DFT results

1. Ge3As2Te6 (R3m): rev-vdW-DF2 formation enthalpy -0.06 eV atom⁻¹
2. BiGeC2NH8S4 (#4): HSE06 HSE06 hole DOS mass 4.83 m_0, Nv*K* for holes (HSE06) 3.2, HSE06 hole effective mass along the lightest direction 1.31 m_0, smallest HSE06 direct gap between the top two valence bands near the band edge 0.08 eV, assured valence-band Fermi surface complexity factor Nv*K* from HSE06 3.2, assured valence-band density of states effective mass at the HSE06 level 4.83 m_0
3. anti-CdI2-type Ta2C, spin-orbit: if heavy: the bands' velocities (r2SCAN, with PBEsol's spin-orbit correction) r2SCAN plasma frequency 2.73 eV
4. Cs3CuSiTe3Se (#8): DD-r2SCANH with spin-orbit coupling smallest vertical gap relative to the band gap Eg, both from DD-r2SCANH 0.01 eV
5. Zr3Al3C5 (#194): r2SCAN+rVV10 smallest principal value of ħω_p 0.54 eV, ratio of the second-largest to the largest principal plasma energy 1, solar-weighted absorptance of a planar surface 59 %, luminous transmittance in daylight (10 nm film) 55 %, plasmonic figure of merit −ε′/ε″ at 633 nm 0.00, reflectance R at λ = 633 nm 32 %
6. β-MnO2: r2SCAN+U bulk elastic modulus 250 GPa [lab value: bulk modulus 260 GPa (pyrolusite, isothermal)]
7. Gd2W3O12 (#198): HSE06 theoretical electronic band gap 6.32 eV
8. fluorite-type PrH2: phonons alone in r2SCAN, at 300 K electron mean free path λ at room temperature (r2SCAN) 7.8 nm